Calculated properties

- IrAl in No. 221, one Cl atom captured by the Ir monovacancy, Cl coordinated by 8 Al and 1 Ir: PBEsol on rescaled r2SCAN geometries (remark: not checked against measurements; the real crystal is probably full of vacancies, unlike this ideal one; the small cell strains the interstitial, raising its energy) binding energy of interstitial Cl to the vacancy (positive if they attract, without zero-point energy) 4.57 eV, binding energy of interstitial Cl to the vacancy (positive if they attract, with zero-point energy from r2SCAN) 4.61 eV
- PtAl₂ in No. 225, one Cl atom captured by the Al monovacancy, Cl coordinated by 4 Pt and 6 Al: RPBE on rescaled r2SCAN geometries (remark: not checked against measurements; a lower, broken-up form of the interstitial isn't counted) binding energy of interstitial Cl to the vacancy (positive if they attract, without zero-point energy) 2.32 eV, binding energy of interstitial Cl to the vacancy (positive if they attract, with zero-point energy from r2SCAN) 2.32 eV
- Ta in No. 229, Cl–vacancy complex, Cl coordinated by 5 Ta: RPBE on rescaled r2SCAN geometries (remark: not checked against measurements) binding energy of interstitial Cl to the vacancy (positive if they attract, without zero-point energy) 3.10 eV, binding energy of interstitial Cl to the vacancy (positive if they attract, with zero-point energy from r2SCAN) 3.13 eV
- CoAl in No. 221, one Cl atom captured by the Co monovacancy, Cl coordinated by 8 Al and 5 Co: r2SCAN+rVV10 on rescaled r2SCAN geometries (remark: not checked against measurements; run without spin, though r2SCAN would give the crystal moments; the small cell strains the interstitial, raising its energy) binding energy of interstitial Cl to the vacancy (positive if they attract, without zero-point energy) 3.99 eV, binding energy of interstitial Cl to the vacancy (positive if they attract, with zero-point energy from r2SCAN) 4.04 eV
- Pt in Fm-3m, Cl trapped at a vacancy, Cl next to 9 Pt: RPBE on rescaled r2SCAN geometries (remark: not checked against measurements; run without spin, though r2SCAN would give the crystal moments; the small cell strains the interstitial, raising its energy) binding energy of interstitial Cl to the vacancy (positive if they attract, without zero-point energy) 3.02 eV, binding energy of interstitial Cl to the vacancy (positive if they attract, with zero-point energy from r2SCAN) 3.06 eV
- TiAl₃ in No. 139, one Cl atom captured by the Ti monovacancy, Cl coordinated by 3 Ti and 9 Al, one Al displaced from its lattice site onto the Ti sublattice: RPBE on rescaled r2SCAN geometries (remark: not checked against measurements) binding energy of interstitial Cl to the vacancy (positive if they attract, without zero-point energy) 3.06 eV, binding energy of interstitial Cl to the vacancy (positive if they attract, with zero-point energy from r2SCAN) 3.09 eV
- Ir in No. 225, Cl–vacancy complex, Cl coordinated by 9 Ir: PBEsol on rescaled r2SCAN geometries (remark: not checked against measurements; the small cell strains the interstitial, raising its energy) binding energy of interstitial Cl to the vacancy (positive if they attract, without zero-point energy) 5.96 eV, binding energy of interstitial Cl to the vacancy (positive if they attract, with zero-point energy from r2SCAN) 6.02 eV
- Ru₂Al₃ in No. 139, one Cl atom captured by the Al monovacancy, minimum-energy Al position, Cl coordination: 4 Ru + 5 Al: r2SCAN meta-GGA (remark: not checked against measurements) binding energy of interstitial Cl to the vacancy (positive if they attract, without zero-point energy) 4.56 eV, binding energy of interstitial Cl to the vacancy (positive if they attract, with zero-point energy) 4.58 eV